C₁₄H₁₂CuN₆NiO₂ [No. 15]
functional: HSE06
calculated VBM–CBM gap: 3.8 eV

Ca₃Pa₂PuP₆ [No. 12]
functional: r2SCAN
calculated VBM–CBM gap: 0.0 eV

Cu₃AsS₃ [No. 15]
functional: HSE06
calculated VBM–CBM gap: 1.8 eV
experiment: Cu3AsS3 (I-43m): band gap = 1.0 eV (approximate)

Li3Ce2ZrS6 [C2/m]
functional: r2SCAN
calculated VBM–CBM gap: 0.0 eV

MnPt₈ [No. 139]
functional: r2SCAN
calculated VBM–CBM gap: 0.0 eV

FeNi₅ [No. 65]
functional: r2SCAN
calculated VBM–CBM gap: 0.0 eV

farringtonite Mg₃(PO₄)₂ [No. 14]
functional: HSE06
calculated VBM–CBM gap: 7.1 eV

LaPd2Sb [R-3m]
functional: HSE06
calculated VBM–CBM gap: 0.0 eV

SrRhP [No. 14]
functional: HSE06
calculated VBM–CBM gap: 0.0 eV

Mn3Fe2O8 [Pmn21]
functional: HSE06
calculated VBM–CBM gap: 0.5 eV

Tl₅NpS₄ [No. 12]
functional: HSE06
calculated VBM–CBM gap: 0.3 eV

CaAg2O4 [I41/a]
functional: GW (G₀W₀@r2SCAN)
calculated VBM–CBM gap: 2.4 eV